hybrid DFT (HSE06) run on Fe1 Mg1 Sc2 (No. 123), (001) plane strained biaxially by +2%, remaining dimensions unchanged finished: strain energy = 9.156 meV/atom, average in-plane stress (tensile positive) = 3.722 GPa
DFT (r2SCAN) run on ordered Cd0.5Zn0.5O (No. 156), uniaxial [1-100] strain of +1% finished: strain energy = 0.310 meV/atom, tension-positive uniaxial stress = 0.754 GPa
MACE-MPA-0 (machine-learned potential) run on Al2PAs (Pmn21), +2.4% uniaxial strain along [010], other dimensions held finished: strain energy = 5.595 meV/atom, tension-positive uniaxial stress = 3.361 GPa
MACE-MPA-0+D3(BJ) (machine-learned potential) run on willemite-II silicon nitride, (001) in-plane biaxial strain of +1.5% finished: strain energy = 5.040 meV/atom, average in-plane stress (tensile positive) = 5.663 GPa